Computed values

[SevenNet-l3i5 (machine-learned potential)] MgTiGeO5 (Amm2): volume = 11.4 Å³ per atom
[GGA-PBE] BeCo₂Ti (#225), ε_biax = +2.25% in the (110) plane: mean Fermi velocity = 3.214 10⁵ m/s
[PBE+D4] B₄N₃As (#25), ε_biax = +0.5% in the (100) plane: computed band gap = 0.00 eV
[r²SCAN] ordered SnS₁.₅Se₀.₅, nanosheet: lattice constant a = 3.713 Å, lattice constant b = 6.423 Å, mean distance to the nearest neighbour = 2.597 Å, height between the outermost atoms = 3.069 Å
[GGA-PBEsol] BaSrZr2O6 (I-42m): mean electron mass = 0.71 electron masses
[PBE+U] FeRb₂Ge₂O₆ (#20): lattice constant a = 6.702 Å, lattice constant b = 10.15 Å, lattice constant c = 11.25 Å
[GGA-PBE] AlIn₂Cu₃O₆ (#12) (remark: doubtful: it includes the strain energy of another functional's geometry): energy of formation = -1.33 eV per atom
[EAM (force field)] Co₂AgNi (#123): volume = 12.9 Å³ per atom
[SevenNet-l3i5 (machine-learned potential)] Co₃FeB₂ (#42): lowest optical phonon at the zone centre (negative if imaginary) = 65.25 cm⁻¹
[GGA-PBEsol] VNb₄Si (#124): energy of formation = -0.14 eV per atom
[DFT-LDA] ordered Sn₀.₁₂₅Si₀.₃₇₅Ge₀.₅ (#121) (remark: doubtful: it includes the strain energy of another functional's geometry): energy of formation = 0.08 eV per atom
[rigid-ion Morse (force field)] ordered Ge₀.₅Si₀.₅O₂ (#31), ε_biax = +1.6% in the (001) plane: volume = 9.0 Å³ per atom